{"compound": "ScAl7N8", "space_group": "#8", "system": "scandium-site gold (Au_Sc), ordered phase of the alloy", "method": "DD-RSH-CAM", "nearest-neighbour Au–N distance, charge state +2 [Å]": 2.02, "distance of the Au atom from the lattice site, charge +2 [Å]": 0.04, "nearest-neighbour Au–N distance, charge state +1 [Å]": 2.12, "distance of the Au atom from the lattice site, charge +1 [Å]": 0.06, "nearest-neighbour Au–N distance, charge state 0 [Å]": 2.10, "distance of the Au atom from the lattice site, charge 0 [Å]": 0.13}